Simulation summary

Formula & Space group & Case & Functional & Remark & E$_f$ [eV/atom] \\
\hline
tetragonal CuLiAg$_2$Ti$_4$ & P4mm & 1 + 1 superlattice & GGA-PBE & - & -0.05 \\
LuTlPI & - & sheet & rVV10 & doubtful: it includes the strain energy of another functional's geometry & -0.98 \\
Pd2SnPtTe4 & Pm & 1 + 1 superlattice & PET-OMAD-S (machine-learned potential) & - & -0.25 \\
triclinic SnZrS$_3$Te & P1 & 1 + 1 superlattice & AM05 & doubtful: it includes the strain energy of another functional's geometry & -0.57 \\
Sn4TeSSe2 & #123 & 1 + 1 superlattice & optB88-vdW & - & -0.45 \\
trigonal Hg$_2$PbCdSe$_4$ & P3m1 & 2 + 2 superlattice & SevenNet-l3i5 (machine-learned potential) & - & -0.36 \\
CuAuAgIn & P4/mmm & 1 + 1 superlattice & WC & - & -0.04 \\
monoclinic MoReW$_6$ & P2/m & 1 + 1 superlattice & r2SCAN meta-GGA & - & 0.02 \\
rhombohedral W$_6$MoTa & R-3m & 1 + 1 superlattice & GGA-PBE & - & -0.06 \\
SiC3 & P-4m2 & - & GGA-PBEsol & - & 0.40 \\
monoclinic NiPdSe$_4$ & P2/m & - & r2SCAN meta-GGA & doubtful: it includes the strain energy of another functional's geometry & -0.29 \\
layered perovskite Ta$_2$SrLi$_2$O$_7$ & I4/mmm & - & GGA-PBEsol & - & -2.89 \\